bare Co(0001), C atom (in C7H10Pt; bonded to 3 H and Pt) of reacted Pt(MeCp)Me3 (split into C7H10Pt (on Co) and 2 × CH3 (on Co)), coverage 1.19 per nm² by r2SCAN on r2SCAN+rVV10 geometries (remark: other products may be lower) -> Bader charge of C (ground state) -0.16 e, Bader charge of C (with the core hole, counting its charge) -1.07 e, adsorbate's gain of Bader electrons with the core hole (which overstates the charge transfer) 0.87
gaseous SbI2⁻, triplet, anion of: antimony diiodide by ωB97X-D3(BJ) (remark: a ground state's spin is unsure) -> Hirshfeld charge on the Sb atom -0.02 e, Hirshfeld charge on each I atom -0.49 e, Hirshfeld spin population on the Sb atom 1.75, Hirshfeld spin population on each I atom 0.13
otherwise Cl-terminated Si(001)-(2×1), reaction SiH2Br2(g) → SiH2Br* + Br* (dissociative adsorption) at the two atoms of one dimer (bare Si and bare Si), A_cell = 2.36 nm² by r2SCAN+rVV10 -> length of the new Si-Si bond in the product 2.36 Å, length of the new Br-Si bond in the product 2.22 Å
F_Se in free-standing monolayer 1T-HfSe2 by HSE06 -> most stable charge with Fermi level in mid gap 1 e, highest stable charge 1 e, lowest stable charge 0.00 e
bond cleavage in C2H5* yielding CH3* and CH2* on the Sc/Si-terminated (010) facet of ScSi (axes chosen so that c < a < b) by harmonic transition-state theory on optB88-vdW//rev-vdW-DF2 (remark: the same calculation in rev-vdW-DF2 missed its lab check on barriers) -> log10 of the forward rate constant in s⁻¹ (200 °C) -6.8, log10 of the forward rate constant in s⁻¹ (300 °C) -3.2, log10 of the forward rate constant in s⁻¹ (400 °C) -0.6
amorphous InGaZnO4, O atom (bonded to 1 In, 1 Ga and 2 Zn; 3.34 Å from the defect) at an O vacancy holding one H (charge +1; as H on metal; the missing O was bonded to 1 In, 1 Ga and 1 Zn; nearest metals Ga at 1.7 Å, Zn at 2.1 Å, In at 2.3 Å, Zn at 2.8 Å and Zn at 3.0 Å) by r²SCAN (remark: such values missed their lab check; a learned potential made the glass; the sign means little, as η is near 1) -> quadrupole coupling C_Q of ¹⁷O 3.41 MHz, field-gradient asymmetry η 0.97
pristine GaAs(001) c(4×4)β, reaction PH2C(CH3)3(g) → PHC(CH3)3* + H* (dissociative adsorption) at the two atoms of one dimer (bare As and bare As), the block's central dimer, A_cell = 1.28 nm² by r2SCAN+rVV10 (remark: other bonds change too) -> length of the new P-As bond in the product 2.39 Å, length of the new H-As bond in the product 1.51 Å
the aqueous cleavage of the Si-O bond of Si(OH)F2-OSiH3 (a cluster model of SiO2) by water (helped by ethylenediamine), 3 further explicit waters, etchant at 1 mol/L, an alternative to the lowest path found, associative path by ωB97M-V/SMD//B3LYP-D4 (remark: this method missed its lab check) -> Gibbs energy barrier at 25 °C (largest rise from the reactants or any minimum reached first) 53.9 kJ/mol
polar orthorhombic (Pca21) ZrO2 with Ti on 6.25% of the cation sites, (111) film under +2% biaxial strain, one quasirandom Zr30Ti2O64 supercell, lowest of the unconstrained polarization-reversal paths found, 32 f.u. reversed by GGA-PBEsol (remark: not checked against measurements) -> switching barrier 14.1 meV per formula unit
reaction Ru(cymene)* → Ru* + cymene* on Ru(10-11), cymene: p-cymene by optB88-vdW//rev-vdW-DF2 (remark: the same calculation in rev-vdW-DF2 missed its lab check; the path may rise further; only an estimate, as no saddle converged) -> activation barrier from the adsorbed reactant 1.14 eV
rutile TiO2 with 1 Sn for Ti in 8 formula units, (110) film clamped to the lattice of MoO2, space group Cm, the ideal rutile cell's axes a ≤ b by GGA-PBEsol (remark: the same calculation in PBEsol on the r2SCAN+rVV10 structure missed its lab check) -> optical permittivity along a 6.06, optical permittivity along b 6.06, optical permittivity along c 7.51
dissociation of adsorbed CH2 into adsorbed CH and H on Mo(110) by harmonic transition-state theory on r2SCAN+rVV10//rev-vdW-DF2 (remark: the same calculation in rev-vdW-DF2 missed its lab check on barriers) -> log10 of the forward rate constant in s⁻¹ (200 °C) 11.4, log10 of the forward rate constant in s⁻¹ (300 °C) 11.5, log10 of the forward rate constant in s⁻¹ (400 °C) 11.7, log10 of the backward rate constant in s⁻¹ (300 °C, per site at unit coverages) 4.3
an O vacancy in amorphous Ga2O3, 180-atom sample no. 7 by HSE06 + transition-state theory with r2SCAN prefactors (remark: a learned potential made the glass; not checked against measurements; corrected for the glass's own relaxation) -> log10 of the defect's diffusivity in cm²/s (at 100 °C, Fermi level at the conduction band minimum, with trapping at charge 0) -27.9, log10 of the defect's diffusivity in cm²/s (at 200 °C, Fermi level at the conduction band minimum, with trapping at charge 0) -22.0, log10 of the defect's diffusivity in cm²/s (at 300 °C, Fermi level at the conduction band minimum, with trapping at charge 0) -18.2, log10 of the defect's diffusivity in cm²/s (at 400 °C, Fermi level at the conduction band minimum, with trapping at charge 0) -15.5
bare Rh(111) surface, surface Rh atom (bonded to 9 Rh, and to Br of the adsorbate; level with the adsorbate-free surface's top heavy atom; one of 3 alike) beside adsorbed atomic Br, adsorbed at an areal density of 1.01/nm² by RPBE ΔSCF on r2SCAN+rVV10 geometries -> core-level Rh 3d5/2 binding energy (from the Fermi level, calibrated to one measured line) 306.87 eV, core-level Rh 3d5/2 binding-energy shift (relative to the substrate's own line) -0.35 eV
the product complex of the gas-phase silylation Cu(dmap)2 + SiH4 → Cu(SiH3)(dmap) + Hdmap, doublet; Hdmap: 1-dimethylamino-2-propanol, dmap: 1-dimethylamino-2-propoxide by r2SCAN-D4//ωB97X-D3(BJ) (remark: not checked against measurements) -> enthalpy at 298 K relative to the separated reactants 21.3 kJ/mol
RP-type layered perovskite Ba2HfO4, coherent (001) film at +2% biaxial strain, one P42/ncm domain, ideal R-P cell axes chosen so that a ≤ b, 0 K, strain held constant by GGA-PBEsol (remark: not checked against measurements; functionals give different space groups) -> mean static permittivity 44.1, static permittivity normal to the film 17.9, static permittivity along a 57.2, static permittivity along b 57.2, static permittivity along c 17.9
gas-phase reaction BF3(thf) → BF3 + THF, thf: tetrahydrofuran by a collision-limit estimate on CCSD(T)//PBE0-D3(BJ) (remark: not checked against measurements) -> log10 of an upper bound on the high-pressure rate constant in s⁻¹ (200 °C) 10.5, log10 of an upper bound on the high-pressure rate constant in s⁻¹ (300 °C) 11.9, log10 of an upper bound on the high-pressure rate constant in s⁻¹ (400 °C) 12.8
amorphous In-Zn mixed oxide with a molar In-to-Zn ratio of 2:1, O atom (of those within 4 Å) whose 1s level changes most at interstitial H (charge -1) by LAK ΔSCF on r2SCAN geometries (remark: not checked against measurements; a learned potential made the glass; without the cell's charged background, about 0.2 eV higher per unit of positive charge; some sites aren't minima in HSE06; most sites probably have a lower form) -> core-level O 1s binding-energy shift (relative to its element's mean in the defect-free film, mean over 8 sites) -0.21 eV, core-level O 1s binding-energy shift (relative to its element's mean in the defect-free film, lowest of 8 sites) -0.60 eV, core-level O 1s binding-energy shift (relative to its element's mean in the defect-free film, highest of 8 sites) 0.11 eV
Heusler ScCu2In, (001) surface orientation, in-plane transport direction orthogonal to [110], no grain boundaries, purely diffuse surface scattering by r2SCAN + a Boltzmann size-effect model (remark: not checked against measurements; its bulk resistivity comes from a calculation that missed its lab check) -> square-wire resistivity at 295 K (5 nm wide) 45.3 μΩ cm, square-wire resistivity at 295 K (10 nm wide) 28.9 μΩ cm, square-wire resistivity at 295 K (20 nm wide) 20.9 μΩ cm
Ir at an Ru site in a-Ru72B28, average over sites by RPBE on r2SCAN geometries (remark: not checked against measurements; a learned potential made the glass) -> substitution energy (against bulk Ir and bulk Ru) -0.09 eV
diamond (carbon), H_{i} center, at the global minimum of its migration energy profile by HSE06 (remark: the same calculation in r2SCAN missed its lab check) -> relaxation volume (charge +1, Fermi level at the valence band top) 3.5 Å³, relaxation volume (charge +1, Fermi level at the conduction band bottom) 4.3 Å³
amorphous In-Zn oxide (In:Zn = 1:3), Zn atom (bonded to 4 O; 3.99 Å from the defect) at an O vacancy (charge +2; the missing O was bonded to 1 In and 3 Zn; nearest metals In at 2.1 Å, Zn at 2.3 Å, Zn at 2.7 Å, Zn at 3.1 Å and Zn at 3.2 Å) by HSE06 on r2SCAN geometries (remark: such values missed their lab check; a learned potential made the glass) -> quadrupole coupling C_Q of ⁶⁷Zn -19.1 MHz
an O vacancy in amorphous In-Ga-Zn oxide (In:Ga:Zn = 10:1:1), 177-atom sample no. 3 by HSE06 (relaxed in HSE06) + transition-state theory with r2SCAN prefactors (remark: a learned potential made the glass; not checked against measurements; corrected for the glass's own relaxation) -> log10 of the defect's diffusivity in cm²/s (charge +2, at 100 °C) -19.6, log10 of the defect's diffusivity in cm²/s (charge +2, at 200 °C) -15.6, log10 of the defect's diffusivity in cm²/s (charge +2, at 300 °C) -13.1, log10 of the defect's diffusivity in cm²/s (charge +2, at 400 °C) -11.3
the gas-phase dissociative electron attachment e⁻ + MoCl4(OiPr) → MoCl4 + OiPr⁻ by r2SCAN-D4//ωB97X-D3(BJ) (remark: not checked against measurements) -> thermochemical threshold energy at 0 K 0.80 eV
W native oxide, modeled as a-WO3 with 4.1 OH/nm², reaction MoCl5 → MoCl4* + Cl* at a full inhibitor layer of (dimethylamino)trimethylsilane (bound by SiMe3(NMe2) + H* → SiC3H9* + C2H7N; 2.7 per nm²), in-plane cell area 1.46 nm² by r2SCAN+rVV10 (remark: an unconfirmed saddle; one patch of a glass that a learned potential made) -> Bader charge of the reacting W atom at the transition state 2.98 e, Bader charge of the reacting O atom at the transition state -0.96 e, Bader charge of the reacting Mo atom at the transition state 2.10 e, Bader charge of the reacting Cl atom at the transition state -0.43 e
H-covered Ge(111) surface, band of the Ge-H stretch of GeH bonded to three Ge (one mode per cell) at the reacting site before the step GeH3(g) + H* → GeH4(g) (at a surface Ge atom), 1.2 nm² per periodic cell by GGA-PBEsol -> harmonic wavenumber 1984 cm-1
polar orthorhombic (Pca21) Hf0.5Zr0.5O2 with Ca on 3.12% of the cation sites and compensating vacancies on 1.56% of the O sites, (111) film under -2% biaxial strain, one quasirandom Zr16Hf15CaO63 supercell, lowest of the unconstrained polarization-reversal paths found, 32 f.u. reversed by r2SCAN+rVV10 (remark: not checked against measurements) -> switching barrier 29.9 meV per formula unit
dissociation of adsorbed SiH3Cl into adsorbed SiH2Cl and H on Cu(111) by r2SCAN+rVV10//rev-vdW-DF2 (remark: the same calculation in rev-vdW-DF2 missed its lab check) -> activation barrier from the adsorbed reactant 0.03 eV, energy of the transition state relative to the gas-phase reactant -0.78 eV
gas-phase ion-pair formation e⁻ + IrMe(CO)2 → IrMe(CO)⁻ + CO⁺ + e⁻ by B2GP-PLYP-D3(BJ)//ωB97X-D3(BJ) (remark: not checked against measurements) -> thermochemical threshold energy at 0 K 13.94 eV
Al2O3 (amorphous, 7.2 surface OH per nm²), surface O atom (bonded to 3 Al, and to Ti of the adsorbate; 1.8 Å below the adsorbate-free surface's top heavy atom) beside intact adsorbed TiF4, adsorbed at an areal density of 0.90/nm² by HSE06 ΔSCF on r2SCAN+rVV10 geometries (remark: its lab check passed, but had no case like this; one small patch, and a learned potential made the glass; the surface is metastable, as it has a lower form; partly dissociated, with a bond stretched by over 18%; a bond of the surface opens) -> core-level O 1s binding energy (from the vacuum level of the adsorbate-free surface, calibrated to one measured line) 535.96 eV, core-level O 1s binding-energy shift (relative to the substrate's own line) -0.03 eV
dissociation of adsorbed AlHCl2 into adsorbed AlHCl and Cl on Ni(111) by harmonic transition-state theory on r2SCAN+rVV10//rev-vdW-DF2 (remark: the same calculation in rev-vdW-DF2 missed its lab check on barriers; DFT didn't follow the whole path) -> log10 of the forward rate constant in s⁻¹ (200 °C) 12.3, log10 of the forward rate constant in s⁻¹ (300 °C) 12.3, log10 of the forward rate constant in s⁻¹ (400 °C) 12.3, log10 of the backward rate constant in s⁻¹ (300 °C, per site at unit coverages) 10.9, log10 of the reaction probability per collision from the gas (300 °C) 0.0
a-SiO2 with an OH site density of 4.1 sites/nm², reaction O-[C4H12NSi]* + MoCp2H2 → O-MoH(C5H5)2* + [C4H12NSi]H (MoCp2H2 = bis(cyclopentadienyl)dihydridomolybdenum) at a full inhibitor layer of bis(dimethylamino)dimethylsilane (bound by SiMe2(NMe2)2 + H* → SiC4H12N* + C2H7N; 2.1 per nm²), less one molecule per cell,, in-plane cell area 1.45 nm² by rev-vdW-DF2//r2SCAN+rVV10 (remark: not checked against measurements; one patch of a glass that a learned potential made; the reference layer relaxed to a lower form; the slab has a lower form) -> reaction energy (from the separated reactants to the adsorbed products) 0.71 eV, reaction energy (from the separated reactants to the separated products) 1.38 eV